Calculated properties

crystal  space group  functional  formation enthalpy [eV atom⁻¹]
TmTi31C32  C2/m  r²SCAN  -0.94
Sr2Ca3Cr2O7  Immm  r²SCAN  -2.77